Task: estimate the HSE06 result for Zn3CdS4 [No. 160] (at 0.5 GPa).
Answer: volume 21.1 Å³ per atom

Q: What does MACE-MPA-0 (machine-learned potential) give for EuMoCoP2 [I-4m2]?
A: The formation energy is -0.75 eV per atom.

Task: estimate the PET-OMAD-S (machine-learned potential) result for half-Heusler IrHfAs.
Answer: highest zone-centre vibration of the computed cell 205.9 cm⁻¹

Q: What does r2SCAN0 give for Cu2MgGeTe3Se [No. 8] (lattice fixed to that of MgCu2SiTe3Se)?
A: The computed smallest direct gap is 2.015 eV.

Task: estimate the rVV10 result for MgIn2SiO6 [R3] (remark: doubtful: it includes the strain energy of another functional's geometry).
Answer: formation energy -2.23 eV per atom

Task: estimate the PBEsol result for SrSi2 [No. 166] (remark: without LO-TO splitting).
Answer: highest zone-center phonon 434 cm⁻¹

Task: estimate the r2SCAN result for Ni2NbW6Ta3 [No. 71] (lattice fixed to that of Ta3W6NbMo2).
Answer: mean distance to the nearest neighbour 2.730 Å and mean distance from the Ni site to its 8 nearest neighbours 2.760 Å

Q: What does rSCAN give for GaFe [No. 221]?
A: The computed band gap is 0.00 eV.

Task: estimate the TM result for Zn4HgCdS4Se2 [No. 8] (remark: doubtful: it includes the strain energy of another functional's geometry).
Answer: formation energy -0.58 eV per atom

Task: estimate the HSE06 result for Sn2GeSi [No. 24] (remark: doubtful: the gap is so narrow that the bands may be inverted).
Answer: hole mass (harmonic mean over directions) 0.056 m_e

Task: estimate the DD-PBE0 result for Al4ZnP4S [No. 160] (lattice fixed to that of ZnGa4P4S).
Answer: computed band gap 2.40 eV

Task: estimate the r2SCAN result for CdBeSe2 [No. 26].
Answer: lattice constant a 3.898 Å, lattice constant b 7.019 Å, lattice constant c 6.549 Å, density 5.179 g/cm³ and mean distance to the nearest neighbour 2.347 Å

Q: What does PBEsol give for ZrCu2Se3 [No. 12]?
A: The formation energy is -0.76 eV per atom.

Task: estimate the optB88-vdW result for L12 Al3Y.
Answer: density of states within about 0.2 eV of the Fermi level 0.334 states/eV per atom and mean Fermi velocity 7.530 10⁵ m/s

Q: What does PBEsol give for Tl2Li2SSe3 [No. 5] (remark: doubtful)?
A: The static dielectric constant is 12.9.

Q: What does PBEsol give for Ga3PtMg3Ge2 [No. 189] (remark: without LO-TO splitting)?
A: The highest zone-center phonon is 234 cm⁻¹.

Q: What does PBEsol give for AgPd5Si [No. 123] (remark: without LO-TO splitting)?
A: The highest zone-center phonon is 358 cm⁻¹.

Q: What does r2SCAN give for Nb4Se3S [No. 187] (at 5 GPa)?
A: The volume is 16.9 Å³ per atom.

Q: What does PBEsol give for Mo3SnS6Te2 [No. 156]?
A: The computed band gap is 0.00 eV.

Q: What does r2SCAN give for AlWTaTi [No. 99]?
A: The phonon-limited resistivity at 300 K is 49.3 μΩ cm.

Task: estimate the SOGGA result for BSi2As [No. 122].
Answer: volume 16.0 Å³ per atom

Q: What does r2SCAN give for AgAuSc [No. 107] (-2% axial strain in the [110] direction)?
A: The density of states within about 0.2 eV of the Fermi level is 0.341 states/eV per atom, the mean Fermi velocity is 5.795 10⁵ m/s, the energy relative to the unstrained cell is 4.242 meV/atom and the uniaxial stress, positive in tension is -3.742 GPa.

Q: What does HSE06 give for CuZr2As4 [No. 115] (-1.5% isotropic strain within the (001) plane)?
A: The computed band gap is 0.00 eV.

Task: estimate the MS1 result for Al3Ni2Ru [No. 123].
Answer: formation energy -0.74 eV per atom

Task: estimate the BEEF-vdW result for ZrHfB4 [No. 71].
Answer: density of states within about 0.2 eV of the Fermi level 0.105 states/eV per atom

Task: estimate the GFN1-xTB (tight binding) result for BN [No. 216] (+1.6% isotropic strain within the (110) plane).
Answer: energy relative to the unstrained cell 9.140 meV/atom and mean in-plane stress, positive in tension 15.13 GPa

Task: estimate the LDA result for BaLaIr2Ge2 [P4mm].
Answer: density of states within about 0.2 eV of the Fermi level 0.580 states/eV per atom

Q: What does PBEsol give for T-NbYO4?
A: The lowest optical phonon at the zone centre (negative if imaginary) is 102.1 cm⁻¹, the mean electronic relative permittivity is 4.863, the long-wavelength refractive index (mean over directions) is 2.205 and the birefringence (extraordinary less ordinary index) is -0.065.

Task: estimate the LAK result for RhCu3Sc2Si4 [No. 21] (remark: doubtful: it includes the strain energy of another functional's geometry).
Answer: energy of mixing from ScRh2Si2 and ScCu2Si2 in the I4/mmm structure 24.48 meV/atom

Task: estimate the SCAN result for InMo2C [No. 187].
Answer: formation energy 0.12 eV per atom

Q: What does LDA give for Mg4SSeTe2 [No. 160]?
A: The formation energy is -1.07 eV per atom.

Q: What does LDA give for Zn6Se2TeS3 [P1] (remark: doubtful: it includes the strain energy of another functional's geometry)?
A: The formation energy is -0.71 eV per atom.